Simulation summary

Within hybrid DFT (HSE06), interstitial O near the SiO2/Si0.5Ge0.5(001) interface, with Si0.5Ge0.5 strained to match Si (0.8 Å into the Si0.5Ge0.5 from interface 2, bonded to 2 Si at charge 0, bonded to 2 Si at charge -2) (remark: one site in one model; one charge is only metastable; its rebonding leaves an atom further out short of a bond; not converged with the cell's size; its depth differs with its charge; this method missed its lab check; includes rebonding) is found to have a vertical trap level above EV of Si0.5Ge0.5, charge state -1 → 0 of 0.29 eV, an E_rel (q: -1 → 0, after the vertical transition) of 2.26 eV and a ΔQ (0/-1) of 11.7 amu^½ Å.

Within hybrid DFT (HSE06), a vacant Ge site near the interface between a pseudomorphic Si0.5Ge0.5 layer and its Si(001) substrate (7.7 Å into the Si0.5Ge0.5 from interface 1, at a site bonded to 3 Ge + 1 Si) (remark: one site in one model; a nearby site is lower; a lower state of another sort isn't counted; this method missed its lab check) is found to have a vertical trap level above EV of Si0.5Ge0.5, charge state 0 → -1 of 0.44 eV, an E_rel (q: 0 → -1, after the vertical transition) of 0.15 eV, a vertical trap level above EV of Si0.5Ge0.5, charge state -1 → 0 of 0.15 eV, an E_rel (q: -1 → 0, after the vertical transition) of 0.14 eV and a ΔQ (0/-1) of 3.0 amu^½ Å.